β-Si3N4 (space group P6_3/m), Ti–C defect pair (Ti_Si–C_Si), charge +1, C1 symmetry, local vibrational mode: the 2nd highest of 2 / r2SCAN meta-GGA / ¹²C→¹³C isotope shift of the harmonic frequency for the defect's C atom: -30.2 1/cm
an O vacancy holding one H in amorphous In-Zn oxide (In:Zn = 1:2), charge -1, with H bonded to Zn at 1.62 Å, Zn at 1.63 Å, and 2.63 Å from the nearest O / r2SCAN meta-GGA (remark: a learned potential made the glass; this method's wavenumbers just missed their lab check) / highest H vibrational frequency in the harmonic approximation: 1688 1/cm / net Bader charge of H: -0.40 e
H abstraction from adsorbed cyclo[C(CH2)CHCHCHCH] giving adsorbed cyclo[C(CH)CHCHCHCH] and adsorbed H on Ni-terminated δ-Ni2Si(100) (b < a < c setting) / r2SCAN+rVV10//rev-vdW-DF2 (remark: the same calculation in rev-vdW-DF2 missed its lab check) / E_TS − E_IS, with the adsorbed reactant as initial state: 1.25 eV / E_TS − E(gas-phase reactant): -1.79 eV
wurtzite AlN (space group P63mc), O on N's site next to a vacancy of N, charge -1, spin 1/2, about Cs symmetry, nucleus: N with 4 Al at 1.88 to 2.01 Å, 2.01 Å from the atom with the most spin, mean of 2 alike / r2SCAN on HSE06 geometries (remark: in a test radical the isotropic part was over 25% off the all-electron value) / a_iso(¹⁴N): 21.2 MHz / dipolar hyperfine coupling T of ¹⁴N (A∥ = A_iso + 2T): 1.72 MHz
O-precovered Ru(0001) (0.25 ML, hcp sites, 2×2), Cl atom (bonded to Zr, and to Ru of the surface; one of 2 alike) of intact adsorbed ZrCl4, adsorption density 0.99 nm⁻² / PBEsol ΔSCF on r2SCAN+rVV10 geometries (remark: its lab check passed, but had no case like this) / binding energy E_b of the chlorine 2p3/2 level with respect to the Fermi energy after calibration to one experimental line: 198.54 eV
molybdenum (110) surface, bare before adsorption, with 28.6 × 10¹⁴ F atoms/cm² adsorbed, removal of one surface atom as MoF6(g), 0.84 nm² supercell / rev-vdW-DF2//r2SCAN+rVV10 (remark: not checked against measurements; a rebuilt layer, which a real surface needn't reach; an upper bound) / removal energy at the easiest site found, with any ligands taken from the surface: 2.04 eV
bare W(110), trimethylamine adsorbed, 1.13 nm² cell / r2SCAN+rVV10 / closest N···W contact, N of the molecule to W of the surface: 2.39 angstrom / Q_Bader(adsorbate): 0.00 e
substrate-free ZrO2 film with a thickness of 3 cation layers, cut parallel to the (001) plane of the polar Pca21 crystal, P ∥ c, 1×2 cell, 1 O²⁻ moved (P− face → P+ face) per 53 Å² / HSE06 on r2SCAN+rVV10 geometries (remark: not checked against measurements; it may have no barrier to the lower form; only metastable; the k-mesh can miss a band edge) / E_vac − E_CBM(bulk) at the positive polar face: 3.64 eV / electron affinity from the bulk CBM at the negative polar surface: 2.87 eV
wz-GaN:Ca,Ti with 16.7% Ca and 16.7% Ti as percentages of all cation sites, (0001) film, biaxial strain ε = +2%, one quasi-random cation arrangement in a Ga32Ca8Ti8N48 cell / r2SCAN+rVV10 (remark: not checked against measurements) / basal-plane static dielectric constant at fixed strain: 12.35 / ε_33^S (static): 14.31
gaseous As(SiH3)⁻, anion of: (silyl)arsenic / ωB97M-V//ωB97X-D3(BJ) / ground-state multiplicity: 2
NiSi (space group Pnma), Al atom occupying a Si lattice site (Al_Si) / RPBE + defect scattering theory (remark: not checked against measurements) / Tr(Δρ_0)/(3c) (c → 0): 1.75 μΩ cm per at.%
TiC (space group Fm-3m), B interstitial (B_i), in equilibrium with B2H6 and H2 at 1 bar each, compound phases excluded / r2SCAN meta-GGA (remark: not checked against measurements) / log₁₀ c_eq (dissolved B atoms per host atom, T = 100 °C): -20.6 / log₁₀ c_eq (dissolved B atoms per host atom, T = 400 °C): -9.2 / log₁₀ c_eq (dissolved B atoms per host atom, T = 800 °C): -3.8